DFT results

CoCp2 adsorbed on fluorinated bixbyite In2O3(111), with 3.4 bridging F per nm², coverage 0.56 per nm², intact by r²SCAN+rVV10 (remark: a self-trapped state could be lower; the gap nearly closes, so it's sensitive to the cell and method; a bond of the surface opens) -> closest nonbonded contact between adsorbate H and surface In 2.92 angstrom, largest change in Co–C bond distance upon adsorption -0.108 angstrom, largest change in d(C–C) from the free to the adsorbed molecule 0.023 angstrom